| crystal | symmetry | system | method | density of states within about 0.2 eV of the Fermi energy [states/eV per atom] |
|---|---|---|---|---|
| V₂Ru₂Ga (001) | Cmcm, #63 | t_film = 8.3 Å | HISS | 0.381 |